Computed values

Sc2SiTe5 (P4/mmm) by r2SCAN+rVV10 => ΔH_f -0.63 eV atom⁻¹
LuCoB2O6 (P-1) by r2SCAN+U => calculated minimum direct band gap 2.26 eV
FeIn2Te4 (Cm) by r2SCAN+rVV10 => bulk modulus B_0 30 GPa
Ni3FeGaTcO8 (R3m) by r2SCAN+U => density ρ 5.96 g/cm^3
cubic As4O6 by HSE06+D3 => calculated band gap 5.42 eV [experimental value: band gap = 4.0 eV (senarmontite type)]
ZnSiO3 (R-3) by r²SCAN => density ρ 3.03 g/cm^3, E_hull (compound itself excluded from the hull) 114 meV atom⁻¹, cohesive energy per atom 5.31 eV atom⁻¹ [experimental value: ZnSiO3 (amorphous): density = 3.86 g/cm³ (glass)]
Mg3Si4(BF4)6F16 (C2) by G0W0 from r2SCAN => calculated direct–fundamental quasiparticle gap difference (G₀W₀, electron–hole interaction neglected) 0.00 eV
V2SiO4 (111) surface (Fddd) by r²SCAN => surface energy σ 0.82 J m-2